DFT results

V2N (P-31m, No. 162), In diffusing by the vacancy mechanism, on V's site, paired with a vacancy of V / PBEsol on r2SCAN geometries (remark: not checked against measurements; activation energies built on it missed their lab check) / energy barrier for migration parallel to [001] 3.21 eV / Em (3D), upper bound 3.25 eV / maximum saddle-point energy of the dopant-moving jumps, with the lowest dopant–vacancy pair as zero 3.20 eV
five-coordinate site of ScF3(100), ligand transfer F* + TiCl4 → Cl* + TiFCl3, which hands Cl to a top Sc atom (originally bonded to 5 F), 1.62 nm² cell / ωB97M-V//r2SCAN+rVV10 (remark: r2SCAN+rVV10 missed its lab check on barriers; a higher saddle may lie on the way; a lower path may exist; a more strongly bound state lies off this path) / overall barrier including desorption (largest rise from any state to a later one) 1.52 eV
cubic zinc-blende Zn0.67Mg0.33O with Ga substituted on 4.17% of the cation sites and 2.08% of the cation sites left vacant for charge compensation, stress-free, one quasi-random Zn29Mg16Ga2O48 cell / r2SCAN+rVV10 / average AIM (Bader) charge of Mg 1.73 e / average AIM (Bader) charge of Zn 1.27 e / average AIM (Bader) charge of Ga 1.89 e / average AIM (Bader) charge of O -1.42 e
the aqueous cleavage of the Si-O bond of Si(NH2)2(OH)-OSiH3 (a cluster model of silicon oxynitride) by HF2⁻ with NH4⁺, 3 further explicit waters, etchant at 1 mol/L, its parts already together, associative path / ωB97M-V/SMD//B3LYP-D4 (remark: this method missed its lab check; probably overstates the barrier, as another protonated group would leave first) / Gibbs free energy of activation ΔG‡ at 25 °C for the greatest climb from the reactants or any previously reached minimum 89.1 kJ mol⁻¹ / log10 of the Eyring rate constant per bond (s⁻¹) at 25 °C and 1 M preassociated etchant -2.8
a-InGaZnO (In:Ga:Zn = 1:4:1), O atom (bonded to 2 Ga and 1 Zn at 1.78 to 2.22 Å), defect-free, quenched sample 5 / r2SCAN (remark: such values missed their lab check; a learned potential made the glass) / nuclear quadrupole coupling constant C_Q of ¹⁷O 5.15 MHz / asymmetry ηQ of the quadrupole coupling tensor 0.80
Hf (P6_3/mmc, No. 194), Pt impurity / RPBE on r2SCAN geometries (remark: the same calculation in r2SCAN missed its lab check on differences between solutes) / activation energy for vacancy-mediated diffusion at equilibrium, referenced to the most stable site 2.84 eV
SnF4 (bulk) (I4/mmm), etch reaction SnF4(s) + N2H4(g) → SnF4(N2H4)(g) / RPBE//r2SCAN+rVV10 (remark: only r2SCAN+rVV10 has a lab check's verdict) / overall reaction energy per removed atom -0.65 eV
a-InGaZnO (In:Ga:Zn = 5:1:6), O atom (bonded to 4 In; to 3 In without the defect; 3.47 Å from the defect) at an O vacancy with one H 3.7 Å away (charge -1; as H on metal; the missing O was bonded to 2 In and 2 Zn; the metals nearest to the vacant site are Zn at 1.8 Å, In at 2.0 Å, Zn at 2.3 Å, In at 2.7 Å and In at 3.4 Å) / r2SCAN (remark: not checked against measurements; a learned potential made the glass; it may ionize in a larger cell; metals trap two of the electrons, and in HSE06 such forms are almost never as stable as charge +1; without the cell's charged background, about 0.2 eV higher per unit of positive charge; with the core hole its sign may differ) / O 1s BE shift (initial state only) vs. mean O BE of the defect-free film -0.34 eV / initial-state O 1s core-level shift (CLS) from the same atom's binding energy in the pristine structure -0.12 eV